Calculated properties

Formula; Space group; Case; Functional; Remark; Energy measured from that of the P1 ordering with an unlike-pair fraction of 32% [meV/atom]
In2Ga2B4AsP7; P1; P1 order with 26% unlike pairs; PET-OMat-S (machine-learned potential); doubtful: a label or description may not fit the structure that was computed; 11.41